DFT results

CuTi<sub>2</sub>As<sub>3</sub> in P-4m2 | PET-OMat-S (machine-learned potential) | cell volume per atom 16.3 Å³ per atom
HfTiGe<sub>2</sub>O<sub>8</sub> in Cm | HSE06 | cell volume per atom 11.5 Å³ per atom
Ta<sub>3</sub>VPd<sub>4</sub> in I4mm | r²SCAN | cell volume per atom 15.9 Å³ per atom
Sr<sub>2</sub>BaAl in P4mm | PBEsol+D3(BJ) | cell volume per atom 39.8 Å³ per atom